Calculated properties

RbYS2 (#166) by GGA-PBEsol → C33 83.52 GPa, C44 28.25 GPa, Poisson's ratio (Voigt–Reuss–Hill average) 0.244, polycrystalline longitudinal sound velocity 4.762 km/s, speed of sound (shear waves, polycrystal) 2.772 km/s, ΘD (elastic) 307.4 K